Computed values

PBEsol on r2SCAN geometries gives Os migration by the interstitial mechanism in Ti3SiC2 in P63/mmc (remark: not checked against measurements) a migration energy in the (001) plane of 1.15 eV, an upper bound on the migration barrier for three-dimensional diffusion of 8.93 eV and a solution energy at the highest saddle point, relative to bulk Os of 2.44 eV.
DD-PBE0 on HSE06 geometries gives the complex formed by a substitutional Zr impurity at the Al site and a substitutional Y impurity at the Al site in AlN (aluminum nitride) (charge -1, spin 1, about Cs symmetry, nucleus: Al with 4 N at 1.80 to 1.92 Å, 3.23 Å from the atom with the most spin, mean of 2 alike) (remark: sensitive to the k-mesh; the isotropic part lacks core polarization) an a_iso(²⁷Al) of 9.25 MHz and a ²⁷Al anisotropic hyperfine constant b (A∥ = a + 2b) of 0.60 MHz.
LAK on r2SCAN geometries gives an In atom (with a share of the trapped electrons; neighbours O at 2.11, 2.31, 2.34 and 2.34 Å; nearest metal Zn at 2.61 Å; 2.2 Å from the defect) at an O vacancy holding one H (charge -1; as H on metal; the missing O was bonded to 1 In and 3 Zn; nearest metals Zn at 1.9 Å, Zn at 2.1 Å, Zn at 2.1 Å, In at 2.2 Å and Zn at 3.1 Å) in non-crystalline In-Zn oxide of metal composition In:Zn = 1:3 (remark: such values missed their lab check, which had only other elements; a learned potential made the glass; it may ionize in a larger cell; metals trap two of the electrons, and in HSE06 such forms are almost never as stable as charge +1) a QCC C_Q for In-115 of -259 MHz and an asymmetry parameter η of the electric field gradient tensor of 0.34.
ωB97M-V/SMD//B3LYP-D4 predicts that low-k OSG hydrolysis in water with NH3 assisting (cluster Si(CH3)2(OH)-OSiH3, Si-O bond broken) (associative pathway, 3 additional explicit waters, etchant concentration 1 mol/L) (remark: this method missed its lab check) has a reactant complex (RC) electronic energy relative to infinitely separated reactants of -35.7 kJ/mol, a ΔE_elec of TS1 (Si–O formation, H transfer) vs. separated reactants of 16.2 kJ/mol, a ΔE_elec of the intermediate (adduct) vs. separated reactants of 4.1 kJ/mol, an electronic energy ΔE of the second TS (rupture of the Si–O bond) measured from the separated reactants of 8.2 kJ/mol and an E_el(product complex) − E_el(separated reactants) of -40.0 kJ/mol.
r2SCAN+rVV10 predicts that In on Mg's site in Mg3CdTe4 in P-43m (an ordered alloy) (remark: this charge state isn't settled) has a Bader charge on In for defect charge state q = +1 of 0.88 e and a Bader charge on In for defect charge state q = -1 of 0.34 e.
r2SCAN-D4/SMD//B3LYP-D4 gives the AlCl2(H2O)-NHAl(OH)2(H2O) + H2O2(aq) Al-N bond-cleavage step without O-O scission, on a cluster model of AlN (3 added explicit waters, c(etchant) = 1 mol/L, via initial addition of the new group to the metal) (remark: this method missed its lab check; the metal has fewer neighbors than in many solids, so may react far more easily than its film; the metal may hold too few waters; ωB97M-V's barriers on metals are below measured ones; forms with a further bridge, which can be much lower, were left out) a Gibbs free energy barrier at 25 °C (largest rise from the reactants or any preceding minimum) of 76.4 kJ/mol and a common logarithm of the transition-state theory (TST) rate per bond per second in 1 molar etchant at 25 °C of -0.6.
ωB97M-V//r2SCAN+rVV10 gives the reaction OH* + MeOH → OMe* + H2O (surface group's replacement) on hydroxylated hexagonal-phase La2O3 (0001) (OH coverage = 10.0 nm⁻²) (1.20 nm² surface cell) (remark: not checked against measurements; a higher saddle may lie on the way; the barrier may be largely the molecule's release from another site; the saddle covers only part of the step) an activation energy from the adsorbed state of 0.73 eV, a transition-state energy relative to the separated reactants of -0.30 eV, a reverse activation energy from the adsorbed products of 0.13 eV and an overall reaction barrier, maximum energy rise from any state to a subsequent state, including product desorption of 0.93 eV.
ωB97X-D3(BJ) gives gaseous Cr(CO)5(PH3)⁺ (doublet, cation of: pentacarbonyl(phosphine)chromium) a highest CO ligand spin population (Hirshfeld) of 0.05 and an integrated Hirshfeld spin density on the phosphine ligand of 0.02.
PBEsol ΔSCF on r2SCAN+rVV10 geometries predicts that an Al atom (bonded to 2 C and Cl, and to O of the surface) of intact adsorbed AlMe2Cl on pristine monoclinic ZrO2(-111) (0.75 nm⁻² coverage) (remark: not checked against measurements) has an Al 2p3/2 photoelectron binding-energy shift ΔE_b, taking Al bonded to 2 C and Cl in gaseous AlCl(CH3)2 as zero of -2.24 eV.
DFT (r2SCAN) predicts that an As DB (backed by 2 Ga) near the Al2O3/GaAs(001) interface (As-terminated GaAs) (0.7 Å into the GaAs from interface 1, the upper As-terminated (001) face of GaAs against Al2O3, total charge 0, reaction: As• + H2 → As-H + H) (remark: one path at one site in one model; not checked against measurements) has a reaction energy at infinite separation of reactants and products of 1.79 eV.
RPBE on rescaled r2SCAN geometries gives cleavage through a sheet of Cu on Rh sites in the (111) plane of Rh in Fm-3m (4.0 Cu per nm² or 1 per 4 primitive cells of the plane, neutral cell, cut between atomic planes 2.19 Å apart) (remark: the same calculation in r2SCAN missed its lab check; may be of another magnetic state) a relaxed ΔW_sep per Cu atom (bulk-to-surface E_seg, negative if embrittling) of -0.32 eV and a relative change in relaxed work of separation with respect to the pure crystal of -5.5 %.
r2SCAN+rVV10 predicts that SrO-terminated tetragonal SrTiO3(001), hydroxylated with 3.3 two-Sr-bridging OH and 3.3 lattice OH per nm², with SiH2Cl2 adsorbed (molecularly adsorbed at 0.83 per nm²) (remark: partly dissociated, with a bond stretched by over 18%; the real surface's reconstruction is left out; the surface is metastable, as it has a lower form; at best metastable, as a reacted form is lower in r2SCAN+rVV10; a bond of the surface opens) has a shortest adsorbate–surface Si–Sr distance of 3.08 Å, a shortest adsorbate–surface Cl–Sr distance of 2.90 Å, a shortest adsorbate–surface H–Sr distance of 2.48 Å, a shortest adsorbate–surface Si–O distance of 1.76 Å, a largest Δd(Si-Cl) on adsorption of 0.456 Å and a largest Δd(Si-H) on adsorption of 0.072 Å.
r2SCAN molecular dynamics gives one impact of a neutral 35 eV Ar atom on uncovered Ru(0001) substrate (incidence along the surface normal, lateral distance 0.77 Å to an Ru at the top and 1.30 Å to an Ru 2.0 Å below the top, slab temperature 0 K, at peak projectile force) (remark: one trajectory, not a mean) a force on the incident particle of 73.8 eV/Å, a distance between the projectile and the nearest Ru atom of 1.47 Å, a depth of the impinging particle referenced to the topmost atom of the host (positive downwards) of -1.09 Å and a projectile KE of 10.01 eV.
RPBE//r2SCAN+rVV10 predicts that the reaction Sc(NMe2)2* + F* + HNMe2(g) → Sc(NMe2)3* + HF(g) at a top Sc atom (originally bonded to 6 F) on ScF3 (100) facet at its site of sixfold coordination (1.62 nm² surface cell) (remark: not checked against measurements; a state may be metastable) has a ligand uptake energy (negative = exothermic) of 2.82 eV.
binary-encounter-Bethe (BEB) theory on G0W0 levels//ωB97X-D3(BJ) gives gaseous GaMe3(NHMe2) (name: (dimethylamine)trimethylgallium) (remark: not checked against measurements) a total EI cross section (10 eV) of 0.319 Å², a total EI cross section (12 eV) of 1.10 Å², a total EI cross section (15 eV) of 3.32 Å², a total EI cross section (20 eV) of 8.27 Å², a total EI cross section (30 eV) of 15.4 Å² and a total EI cross section (50 eV) of 21.0 Å².
PBEsol + non-self-consistent spin-orbit coupling on rescaled r2SCAN geometries predicts that Al3Zr (zirconium trialuminide) in I4/mmm (Strukturbericht D0_23) (remark: not checked against measurements) has a bulk Sharvin conductance per unit area in the [1-10] direction at 300 K of 0.434 ×10¹⁵ S/m².